Simulation summary

bulk AgCl (Fm-3m), etch reaction AgCl(s) + 2 PMe3(g) → AgCl(PMe3)2(g)
functional: HSE06-D3(BJ)//r2SCAN+rVV10
remark: only r2SCAN+rVV10 has a lab check's verdict
overall energy of reaction per atom etched: -0.23 eV

surface-fluorinated wurtzite ZnO(10-10), θ(F) = 11.9 nm⁻², reaction Zn* + 2 F* + 2 THF(g) → Zn vacancy + ZnF2(THF)2(g) at a top Zn atom (originally bonded to 4 F and 1 O), in-plane supercell area: 1.34 nm2
functional: RPBE//r2SCAN+rVV10
remark: not checked against measurements; the surface is metastable, as it has a lower form
overall energy of reaction per atom etched: 0.74 eV

fluorinated (0001)-oriented alpha-phase Al2O3, fluorine areal density 10.2×10¹⁴ cm⁻², reaction Al* + 3 F* + 2 Zn(C2H5)2(g) → Al vacancy + AlF(C2H5)2(g) + 2 ZnF(C2H5)(g) at a top Al atom (originally bonded to 3 F and 3 O), surface: rebuilt, cell area: 1.37 nm²
functional: RPBE//r2SCAN+rVV10
remark: r2SCAN+rVV10 missed its lab check on which materials etch; the starting site has a lower form; the surface has many rebuilt forms, and lower ones may exist
overall energy of reaction per atom etched: 4.08 eV

bulk LaF3 crystal (P-3c1), etch reaction LaF3(s) + iPrOH(g) → LaF2(OiPr)(g) + HF(g)
functional: ωB97M-V//r2SCAN+rVV10
remark: only r2SCAN+rVV10 has a lab check's verdict
overall energy of reaction per atom etched: 5.36 eV

clean (111) surface of bixbyite In2O3, reaction In* + 3 CH3SH(g) → In vacancy holding 3 H + In(SCH3)3(g) at a top In atom (originally bonded to 5 O), in-plane supercell area: 1.78 nm2
functional: rev-vdW-DF2//r2SCAN+rVV10
remark: r2SCAN+rVV10 missed its lab check on which materials etch
overall energy of reaction per atom etched: -0.53 eV

YF3(010), reaction Y* + 3 F* + 3 Ga(NMe2)3(g) → Y vacancy + Y(NMe2)3(g) + 3 GaF(NMe2)2(g) at a top Y atom (originally bonded to 8 F), 1.66 nm² cell
functional: rev-vdW-DF2//r2SCAN+rVV10
remark: r2SCAN+rVV10 missed its lab check on which materials etch
overall energy of reaction per atom etched: 7.76 eV

bulk InF3 crystal (R-3c), etch reaction InF3(s) + CH4(g) → InF2(CH3)(g) + HF(g)
functional: RPBE//r2SCAN+rVV10
remark: only r2SCAN+rVV10 has a lab check's verdict
overall energy of reaction per atom etched: 2.34 eV

bulk MgO (Fm-3m), etch reaction MgO(s) + 2 HCl(g) + PMe3(g) → MgCl2(PMe3)(g) + H2O(g)
functional: HSE06-D3(BJ)//r2SCAN+rVV10
remark: only r2SCAN+rVV10 has a lab check's verdict
overall energy of reaction per atom etched: 0.42 eV

MgF2(110), reaction Mg* + 2 F* + Al(CH3)3(g) → Mg vacancy + MgF(CH3)(g) + AlF(CH3)2(g) at a top Mg atom (originally bonded to 5 F), 1.58 nm² cell
functional: r2SCAN+rVV10
remark: this method missed its lab check on which materials etch
overall energy of reaction per atom etched: 6.09 eV

(10-14) CoCl2 surface, reaction Co* + 2 Cl* + 2 NH3(g) → Co vacancy + CoCl2(NH3)2(g) at a top Co atom (originally bonded to 5 Cl), in-plane supercell area: 1.49 nm2
functional: HSE06-D3(BJ)//r2SCAN+rVV10
remark: not checked against measurements; another spin state is close in energy
overall energy of reaction per atom etched: 0.72 eV

fluorinated (110) surface of rutile SnO2 bearing 9.3 F atoms per nm², reaction Sn* + 4 F* + 3 HCl(g) → Sn vacancy + SnFCl3(g) + 3 HF(g) at a top Sn atom (originally bonded to 5 O and 1 F), in-plane supercell area: 1.29 nm2
functional: RPBE//r2SCAN+rVV10
remark: r2SCAN+rVV10 missed its lab check on which materials etch; sensitive to the slab's thickness
overall energy of reaction per atom etched: 1.60 eV

SnF4(001), reaction Sn* + 4 F* + SiH4(g) → Sn vacancy + SnHF3(g) + SiH3F(g) at a top Sn atom (originally bonded to 6 F), 1.65 nm² cell
functional: r2SCAN+rVV10
remark: this method missed its lab check on which materials etch
overall energy of reaction per atom etched: 3.54 eV

HfF4(100) with one added HfF4 unit, reaction Hf* + 4 F* + H(Me2amd)(g) → HfF3(Me2amd)(g) + HF(g) (Me2amd = N,N'-dimethylacetamidinate) at the added Hf atom (originally bonded to 6 F), 1.52 nm² cell
functional: HSE06-D3(BJ)//r2SCAN+rVV10
remark: r2SCAN+rVV10 missed its lab check on which materials etch
overall energy of reaction per atom etched: 1.83 eV

a-AlF3, reaction Al* + 3 F* + HBr(g) → Al vacancy + AlF2Br(g) + HF(g) at a top Al atom (originally bonded to 5 F), in-plane supercell area: 1.39 nm2
functional: HSE06-D3(BJ)//r2SCAN+rVV10
remark: r2SCAN+rVV10 missed its lab check on which materials etch; one site of one small amorphous model
overall energy of reaction per atom etched: 4.07 eV

a-ZrF4, reaction Zr* + 4 F* + Hacac(g) → Zr vacancy + ZrF3(acac)(g) + HF(g) at a top Zr atom (originally bonded to 6 F), in-plane supercell area: 1.39 nm2
functional: rev-vdW-DF2//r2SCAN+rVV10
remark: r2SCAN+rVV10 missed its lab check on which materials etch; one site of one small amorphous model
overall energy of reaction per atom etched: 2.27 eV

amorphous HfO2 (6.7 F nm⁻²), reaction Hf* + 4 F* + CH3OH(g) → Hf vacancy + HfF3(OCH3)(g) + HF(g) at a top Hf atom (originally bonded to 5 F and 1 O), in-plane supercell area: 1.19 nm2
functional: r2SCAN+rVV10
remark: this method missed its lab check on which materials etch; one patch of a glass that a learned potential made; the surface is metastable, as it has a lower form
overall energy of reaction per atom etched: 4.68 eV

a-AlOF, reaction Al* + 3 F* + 3 SiCl4(g) → Al vacancy + AlCl3(g) + 3 SiFCl3(g) at a top Al atom (originally bonded to 4 F and 2 O), surface: rebuilt, cell area: 1.39 nm²
functional: HSE06-D3(BJ)//r2SCAN+rVV10
remark: r2SCAN+rVV10 missed its lab check on which materials etch; one site of one small amorphous model
overall energy of reaction per atom etched: 4.44 eV

bulk NiCl2 crystal (R-3m), etch reaction NiCl2(s) + 2 Hhfac(g) → Ni(hfac)2(g) + 2 HCl(g)
functional: RPBE//r2SCAN+rVV10
remark: only r2SCAN+rVV10 has a lab check's verdict; a structure isn't fully relaxed; another spin state is close in energy
overall energy of reaction per atom etched: 0.42 eV

β-ZrF4(100) surface, reaction Zr* + 4 F* + 3 H2(g) → Zr vacancy + ZrH3F(g) + 3 HF(g) at a top Zr atom (originally bonded to 6 F), in-plane supercell area: 1.54 nm2
functional: r2SCAN+rVV10
remark: this method missed its lab check on which materials etch
overall energy of reaction per atom etched: 10.55 eV

bare NiO(100), reaction Ni* + 2 H(Me2amd)(g) → Ni vacancy holding 2 H + Ni(Me2amd)2(g) (Me2amd = N,N'-dimethylacetamidinate) at a top Ni atom (originally bonded to 5 O), 1.38 nm² cell
functional: HSE06-D3(BJ)//r2SCAN+rVV10
remark: r2SCAN+rVV10 missed its lab check on which materials etch
overall energy of reaction per atom etched: 1.30 eV

bulk CaF2 (Fm-3m), etch reaction CaF2(s) + HCl(g) → CaFCl(g) + HF(g)
functional: ωB97M-V//r2SCAN+rVV10
remark: only r2SCAN+rVV10 has a lab check's verdict
overall energy of reaction per atom etched: 4.30 eV

δ-ZnCl2(100), reaction Zn* + 2 Cl* + HNMe2(g) → Zn vacancy + ZnCl(NMe2)(g) + HCl(g) at a top Zn atom (originally bonded to 4 Cl), 1.82 nm² cell
functional: HSE06-D3(BJ)//r2SCAN+rVV10
remark: r2SCAN+rVV10 missed its lab check on which materials etch
overall energy of reaction per atom etched: 3.92 eV

bulk Y2O3 crystal (Ia-3), etch reaction 1/2 Y2O3(s) + 3 HCOOH(g) → Y(HCOO)3(g) + 1.5 H2O(g)
functional: RPBE//r2SCAN+rVV10
remark: only r2SCAN+rVV10 has a lab check's verdict
overall energy of reaction per atom etched: -0.11 eV

ScF3(100) (5-fold-coordinated site), reaction Sc* + 3 F* + 2 NH3(g) → Sc vacancy + ScF3(NH3)2(g) at a top Sc atom (originally bonded to 5 F), in-plane supercell area: 1.62 nm2
functional: RPBE//r2SCAN+rVV10
remark: not checked against measurements; the vacancy's form may be peculiar to r2SCAN+rVV10
overall energy of reaction per atom etched: 2.68 eV